Calculated properties

| Crystal | Case | Method | Remark | Lower bound on the base-10 logarithm of the uptake rate on W(110) relative to Si₃N₄ at 150 °C | Lower bound on the base-10 logarithm of the uptake rate on W(110) relative to Si₃N₄ at 250 °C | Lower bound on the base-10 logarithm of the uptake rate on W(110) relative to Si₃N₄ at 350 °C | Orders of magnitude by which uptake on W(110) is faster than on Si₃N₄ at 150 °C, upper limit | Orders of magnitude by which uptake on W(110) is faster than on Si₃N₄ at 250 °C, upper limit | Orders of magnitude by which uptake on W(110) is faster than on Si₃N₄ at 350 °C, upper limit |
|---|---|---|---|---|---|---|---|---|---|
| bare W(110) versus amorphous Si₃N₄ with 4.3 NH₂ and 4.3 NH per nm² | initial uptake of HfCl4 after the inhibitor diethyl disulfide (100 Pa; a full layer wherever it stays), precursor at 10 Pa | transition-state theory on rev-vdW-DF2//r²SCAN+rVV10 (no better than guessing on published processes) | this method missed its lab check on sticking probabilities; first steps on ideal surfaces, not a film's selectivity; one patch of a glass that a learned potential made; the limits are for a further step that takes 1 s or no time; the slab has a lower form; this approach missed its lab check on selectivity; uptake on Si3N4 may be too high; uptake on W(110) is rough | -14.5 | -15.1 | -15.6 | -6.3 | -6.0 | -5.7 |